DFT results

diamond cubic silicon, point defect $\mathrm{Re_{Si}}$, charge -1, no free-carrier scattering / r2SCAN + T-matrix and Boltzmann transport (remark: this method missed its lab check on dopants that give free carriers) / κ$_{lat}$(300 K) at a defect concentration of 1×10¹⁷ cm⁻³: 163 W/m-K / lattice thermal conductivity at 300 K for a defect concentration of 1 × 10¹⁸ cm⁻³: 154 W/m-K / lattice thermal conductivity κ$_l$ (300 K, 1e19 defects/cm³): 120 W/m-K / lattice thermal conductivity (LTC) with 1 × 10^20 defects/cm^3 at T = 300 K: 58.2 W/m-K
periclase (magnesium oxide), point defect $\mathrm{Zn_{i}}$, charge +2, no free-carrier scattering / r2SCAN + T-matrix and Boltzmann transport (remark: this method missed its lab check on dopants that give free carriers; the defect's scattering is probably a little low) / κ$_{lat}$(300 K) at a defect concentration of 1×10¹⁷ cm⁻³: 53.7 W/m-K / lattice thermal conductivity at 300 K for a defect concentration of 1 × 10¹⁸ cm⁻³: 53.1 W/m-K / lattice thermal conductivity κ$_l$ (300 K, 1e19 defects/cm³): 48.6 W/m-K / lattice thermal conductivity (LTC) with 1 × 10^20 defects/cm^3 at T = 300 K: 31.5 W/m-K / lattice part of the thermal conductivity at 300 K with 1 × 10²¹ defects per cm³: 11.9 W/m-K
ZnInGaO4 (space group R3m), Au on Ga's site, ordered model, neutral, 1e20 defects/cm³ / PBEsol (partly with r2SCAN force constants) + T-matrix and Boltzmann transport (remark: the same calculation in r2SCAN missed its lab check; the real, disordered material conducts heat much less well) / in-plane (⊥ c) lattice thermal conductivity at 300 K: 17.2 W/m-K / κ$_{ph}$(300 K) along c: 13.7 W/m-K
zinc-blende gallium arsenide, point defect $\mathrm{Ca_{Ga}}$, charge -1, no free-carrier scattering, 1e20 defects/cm³ / PBEsol (partly with r2SCAN force constants) + T-matrix and Boltzmann transport (remark: the same calculation in r2SCAN missed its lab check on dopants that give free carriers; from a small supercell, whose images affect the defect strongly) / LTC at 300 K with the defect modelled solely by its mass difference ΔM: 33.9 W/m-K